When gaseous GeF3 (name: trifluorogermyl radical) is calculated with ωB97M-V//ωB97X-D3(BJ), the Ge 4s contribution to the orbital from which the electron is removed in vertical ionisation is 38 %, the F 2p contribution to the orbital from which the electron is removed in vertical ionisation is 35 %, the Ge 4p contribution to the orbital from which the electron is removed in vertical ionisation is 22 %, the portion of the vertically ionised orbital falling outside the shells occupied in the free atoms is 5 % and the RMS radius of the vertically ionized orbital is 1.5 Å.